Task: estimate the HSE06@PBE result for the (100) face of ordered GaP₀.₅As₀.₅ (Pmn2₁, no. 31) (film 5.9 angstroms in thickness).
Answer: ionization potential 5.56 eV